First-principles data

formula  space group  case  theory  remark  magnetization M [μ_B/atom]
TbRu2B2  I4/mmm  -  HSE12  -  1.22
tetragonal intermetallic GdPt5Al2  I4/mmm  -  DFT-PBEsol  -  0.88
BaMnSn  P4/nmm  -  rev-vdW-DF2  -  0.00
trigonal intermetallic Mn2Co  P-3m1  -  optPBE-vdW  doubtful  1.61
MnPt2Ga  P4/mmm  -  r2SCAN+rVV10  not the ground state  1.08
tetragonal intermetallic RhCo3Zn4  P4/mmm  -  DFT-PBEsol  -  0.29
trigonal cesium calcium manganese bromide Cs2CaMnBr6  P-3m1  -  DFT (LDA)  -  0.50
MgV2S4  C2/m  on the lattice of MgV2Se4  HISS  -  0.57